Calculated properties

Within TASK, an O vacancy with 2 N in place of 2 O beside it near the interface of amorphous HfO2 on monolayer WS2 (in the amorphous HfO2, 1.1 Å away from interface 1) (remark: one site in one model; a metastable level in HSE06; involves a charge at which two N have bonded as N2 or its anion; a nearby site is lower; a lower state of another sort isn't counted; the defect moves or rebonds away from this site; includes a wider rearrangement of the stack; the same calculation in HSE06 missed its lab check) is found to have a thermodynamic charge transition level ε(+5/+4) relative to the valence band maximum of monolayer WS2 of 1.47 eV.